Computed values

According to DFT-LDA, antipolar orthorhombic (Pbca) HfO2 co-doped with 6.25 cat.% Y and 6.25 cat.% Nb (σ = 0, single SQS configuration, Hf28Y2Nb2O64) (remark: not checked against measurements) has a total energy difference with respect to the polar Pca2_1 polymorph of -17.1 meV per formula unit. At the HSE06 on r²SCAN+rVV10 geometries level, monoclinic ZrO2 (P21/c), 12.5% Ce on cation sites, with adjacent dopant planes stacked along the polar phase's c axis (supercell of Zr28Ce4O64, σij = 0 for all components) (remark: not checked against measurements) shows a total energy difference with respect to the polar Pca2_1 polymorph of -35.8 meV per formula unit. According to r²SCAN+rVV10, layer-doped t-HfO2 (P42/nmc, Si cation fraction 12.5%, adjacent cation planes parallel to the polar phase's bc plane filled in succession) (supercell of Hf28Si4O64, σij = 0 for all components) (remark: this method missed its lab check; the tetragonal cell is distorted, and is tetragonal only on average) has a total energy difference with respect to the polar Pca2_1 polymorph of -27.6 meV per formula unit. At the r²SCAN level, non-polar orthorhombic (Pbcn) ZrO2 with In on 12.5% of the cation sites and Ta on 12.5% of the cation sites (stress-free, one quasi-random Zr24In4Ta4O64 cell) (remark: not checked against measurements) shows a total energy difference with respect to the polar Pca2_1 polymorph of 16.2 meV per formula unit. At the r²SCAN+rVV10 level, antipolar orthorhombic ZrO2 (space group Pbca) with substitutional calcium at 3.12% of cation sites, charge-compensating vacancies at 1.56% of O sites and uncompensated vacancies at another 1.56% of O sites (σ = 0, single SQS configuration, Zr31CaO62) (remark: not checked against measurements) shows a total energy difference with respect to the polar Pca2_1 polymorph of -11.4 meV per formula unit. According to r²SCAN, Fe-doped tetragonal (P42/nmc) Hf0.5Zr0.5O2 with Fe on 12.5% of cation sites and compensating vacancies on 3.12% of O sites (σ = 0, single SQS configuration, Hf14Zr14Fe4O62) (remark: the same calculation in r2SCAN+rVV10 missed its lab check; the tetragonal cell is distorted, and is tetragonal only on average) has a total energy difference with respect to the polar Pca2_1 polymorph of -16.3 meV per formula unit. According to r²SCAN, antipolar orthorhombic ZrO2 (Pbca) with 6.25 cat.% Gd, 6.25 cat.% Sc and charge-compensating oxygen vacancies (3.12% of O sites) (σ = 0, single SQS configuration, Zr28Gd2Sc2O62) (remark: not checked against measurements; a more distorted form of the stress-free polar phase is lower) has a total energy difference with respect to the polar Pca2_1 polymorph of -3.5 meV per formula unit. According to DFT-LDA, monoclinic P21/c Hf0.5Zr0.5O2 with 9.38% cation-site Zn doping and 4.69% of O sites vacant for charge compensation (σ = 0, single SQS configuration, Zr15Hf14Zn3O61) (remark: not checked against measurements) has a total energy difference with respect to the polar Pca2_1 polymorph of -33.4 meV per formula unit.